PET-OMat-S (machine-learned potential) predicts that AlNb2N [P63/mmc] has a stiffness matrix element C44 of 136.0 GPa, a ν (Hill average) of 0.310, a longitudinal sound velocity v_l (polycrystalline) of 6.612 km/s, a transverse wave speed c_T in a polycrystalline solid of 3.467 km/s and an elastic Debye temperature θ_D of 476.1 K. PET-OMat-S (machine-learned potential) predicts that CoLuF6 [R-3] has a stiffness matrix element C44 of 24.35 GPa, a ν (Hill average) of 0.130, a longitudinal sound velocity v_l (polycrystalline) of 3.235 km/s, a transverse wave speed c_T in a polycrystalline solid of 2.110 km/s and an elastic Debye temperature θ_D of 274.9 K. PET-MAD-S 1.6 (machine-learned potential) predicts that ordered Al0.8Ga0.2N [R-3m] has a stiffness matrix element C44 of 160.2 GPa, a ν (Hill average) of 0.190, a longitudinal sound velocity v_l (polycrystalline) of 10.09 km/s, a transverse wave speed c_T in a polycrystalline solid of 6.240 km/s and an elastic Debye temperature θ_D of 1005 K. PET-OMat-S (machine-learned potential) predicts that WPbSrO6 [P312] has a stiffness matrix element C44 of 28.35 GPa, a ν (Hill average) of 0.324, a longitudinal sound velocity v_l (polycrystalline) of 4.221 km/s, a transverse wave speed c_T in a polycrystalline solid of 2.156 km/s and an elastic Debye temperature θ_D of 286.1 K.